Simulation summary

RPBE run on diffusive transport of ruthenium along the Rh(111)/TiN(111) coincidence interface (TiN terminated by Ti), 16:13 surface unit cells, twist angle 13.9°, in-plane strain in TiN of -0.4% and -0.4% (remark: the same calculation in r2SCAN missed its lab check; an idealized interface; metastable, as the host can rebuild around the defect) finished: E(Ru_Rh + V_Rh pair) − E(most stable Ru state there) = 1.33 eV